hexagonal AuCuGa2O4 (space group P-6m2), (11-20) facet, 7.5 Å thick by mBEEF → electron affinity 4.35 eV
trigonal CsCrVCl6 (space group P312), (11-20) facet, 12.4 Å thick by BEEF-vdW → electron affinity 5.14 eV